TiN/o-Hf0.5Zr0.5O2/TiN stack in short circuit ((001)-oriented Pca2_1 film, N-terminated (111) electrodes), 8 cation planes thick, ordered alloy, rock-salt TiN strained to fit the film, abrupt single-domain model, polarization counted from cubic fluorite, with 1/2 H added for each outermost cation at its top interface, at the bottom electrode by RPBE on r2SCAN+rVV10 geometries (remark: the same calculation in r2SCAN+rVV10 missed its lab check; an electrode reconstructed; includes any change in the interface's bonding) -> change in the electron barrier on polarization switching (pointing away from the electrode minus toward it) -1.61 eV